HSE gives NaCl-type sodium hydride a lattice parameter along the a axis of 4.811 angstrom. In experiments on it, a = 4.89 Å (rock salt).